| Compound | Symmetry | Case | Functional | Rhenium Bader net charge at a total defect charge of +3 [e] | Rhenium Bader net charge at a total defect charge of +2 [e] | Rhenium Bader net charge at a total defect charge of +1 [e] | Rhenium Bader net charge at a total defect charge of 0 [e] | Rhenium Bader net charge at a total defect charge of -1 [e] | Rhenium Bader net charge at a total defect charge of -3 [e] |
|---|---|---|---|---|---|---|---|---|---|
| ordered Hf0.5Zr0.5O2 | P2_1 | Re_Hf, chemically ordered alloy | r2SCAN | 3.08 | 2.84 | 2.59 | 2.27 | 1.87 | 1.08 |